First-principles data

Heusler Ru2CrSn | r2SCAN meta-GGA | lightness in the CIE L*a*b* color space 81 | CIE a* 0.00 | color parameter b* 1 | colour coordinate C* (CIELAB) 1
YAu3 [Fm-3m, no. 225] | r2SCAN meta-GGA | lightness in the CIE L*a*b* color space 91 | CIE a* -6 | color parameter b* 27 | colour coordinate C* (CIELAB) 28
YRuIrP2 [I-4m2, no. 119] | r2SCAN meta-GGA | lightness in the CIE L*a*b* color space 75 | CIE a* 3 | color parameter b* 7 | colour coordinate C* (CIELAB) 7
Cr2B [C2/m, no. 12] | r2SCAN meta-GGA | lightness in the CIE L*a*b* color space 81 | CIE a* -1 | color parameter b* 1 | colour coordinate C* (CIELAB) 1
Mo4Mn3 [P6/mmm, no. 191] | r2SCAN meta-GGA | lightness in the CIE L*a*b* color space 82 | CIE a* 1 | color parameter b* 3 | colour coordinate C* (CIELAB) 3
Sc11Pt4Al9 [Cmmm, no. 65] | r2SCAN meta-GGA | lightness in the CIE L*a*b* color space 79 | CIE a* 0.00 | color parameter b* 1 | colour coordinate C* (CIELAB) 1
Ca3PdPt6B2 [R-3m, no. 166] | r2SCAN meta-GGA | lightness in the CIE L*a*b* color space 80 | CIE a* 4 | color parameter b* 5 | colour coordinate C* (CIELAB) 7
TaNi2Sb2 [Pnma, no. 62] | r2SCAN+rVV10 | lightness in the CIE L*a*b* color space 76 | CIE a* -3 | color parameter b* -1 | colour coordinate C* (CIELAB) 3
Ba2ScHfSe6 [Fm-3m, no. 225] | r2SCAN+rVV10 | lightness in the CIE L*a*b* color space 61 | CIE a* 2 | color parameter b* -4 | colour coordinate C* (CIELAB) 4
Mg2Ga7 [P-31m, no. 162] | r2SCAN meta-GGA | lightness in the CIE L*a*b* color space 91 | CIE a* 1 | color parameter b* -3 | colour coordinate C* (CIELAB) 3
TiW2 [I4/mmm, no. 139] | r2SCAN meta-GGA | lightness in the CIE L*a*b* color space 79 | CIE a* 1 | color parameter b* 1 | colour coordinate C* (CIELAB) 1
Ca2RhC2 [P-3m1, no. 164] | r2SCAN meta-GGA | lightness in the CIE L*a*b* color space 71 | CIE a* -14 | color parameter b* 3 | colour coordinate C* (CIELAB) 14
Cu3Al [Pmmm] | r2SCAN meta-GGA | lightness in the CIE L*a*b* color space 84 | CIE a* 15 | color parameter b* 11 | colour coordinate C* (CIELAB) 19
KTiS2 [R-3m, no. 166] | r2SCAN meta-GGA | lightness in the CIE L*a*b* color space 51 | CIE a* -1 | color parameter b* -8 | colour coordinate C* (CIELAB) 8
TiMn2B2 [I4/mmm, no. 139] | r2SCAN meta-GGA | lightness in the CIE L*a*b* color space 80 | CIE a* -2 | color parameter b* 0.00 | colour coordinate C* (CIELAB) 2
ZrTi2GaC [P4/mmm] | r2SCAN meta-GGA | lightness in the CIE L*a*b* color space 77 | CIE a* -3 | color parameter b* -4 | colour coordinate C* (CIELAB) 5
Rh2Sb [Pnma, no. 62] | r2SCAN meta-GGA | lightness in the CIE L*a*b* color space 79 | CIE a* -2 | color parameter b* 5 | colour coordinate C* (CIELAB) 6
Sr6CaSn3N2 [Cmmm] | r2SCAN meta-GGA | lightness in the CIE L*a*b* color space 68 | CIE a* -2 | color parameter b* 1 | colour coordinate C* (CIELAB) 2
YAu3Ga2 [C2/m, no. 12] | r2SCAN meta-GGA | lightness in the CIE L*a*b* color space 83 | CIE a* 0.00 | color parameter b* 5 | colour coordinate C* (CIELAB) 5
ZrNi5Si [P4/mmm, no. 123] | r2SCAN meta-GGA | lightness in the CIE L*a*b* color space 83 | CIE a* 0.00 | color parameter b* 3 | colour coordinate C* (CIELAB) 3
YSc2Ru3 [P4/mmm, no. 123] | r2SCAN meta-GGA | lightness in the CIE L*a*b* color space 71 | CIE a* -6 | color parameter b* 4 | colour coordinate C* (CIELAB) 7
Ba2IrCu [Amm2] | r2SCAN meta-GGA | lightness in the CIE L*a*b* color space 72 | CIE a* -2 | color parameter b* -5 | colour coordinate C* (CIELAB) 5
La2RuZn [P21/m, no. 11] | r2SCAN meta-GGA | lightness in the CIE L*a*b* color space 81 | CIE a* 1 | color parameter b* -1 | colour coordinate C* (CIELAB) 2
Nd2Zn3Ge6 [Cmcm, no. 63] | r2SCAN meta-GGA | lightness in the CIE L*a*b* color space 79 | CIE a* 0.00 | color parameter b* -3 | colour coordinate C* (CIELAB) 3
YCu8Ag3 [R3m] | r2SCAN meta-GGA | lightness in the CIE L*a*b* color space 81 | CIE a* 3 | color parameter b* 2 | colour coordinate C* (CIELAB) 3
Hf4NiIr3 [I4/mmm, no. 139] | r2SCAN meta-GGA | lightness in the CIE L*a*b* color space 72 | CIE a* 4 | color parameter b* 9 | colour coordinate C* (CIELAB) 10
Ti4Ru5Ge [P4/mmm, no. 123] | r2SCAN meta-GGA | lightness in the CIE L*a*b* color space 81 | CIE a* 1 | color parameter b* -3 | colour coordinate C* (CIELAB) 3
Ag4Al [I4/m] | r2SCAN meta-GGA | lightness in the CIE L*a*b* color space 89 | CIE a* 8 | color parameter b* 13 | colour coordinate C* (CIELAB) 15
TeSeF [P-1, no. 2] | r2SCAN+rVV10 | lightness in the CIE L*a*b* color space 69 | CIE a* 0.00 | color parameter b* 1 | colour coordinate C* (CIELAB) 1
Y6Al2CO [Fm-3m, no. 225] | r2SCAN meta-GGA | lightness in the CIE L*a*b* color space 78 | CIE a* 5 | color parameter b* -2 | colour coordinate C* (CIELAB) 6
YRh6In5 [Cmmm, no. 65] | r2SCAN meta-GGA | lightness in the CIE L*a*b* color space 75 | CIE a* 0.00 | color parameter b* 1 | colour coordinate C* (CIELAB) 1
Pt2AuBi8 [C2/m] | r2SCAN+rVV10 | lightness in the CIE L*a*b* color space 87 | CIE a* 0.00 | color parameter b* 4 | colour coordinate C* (CIELAB) 4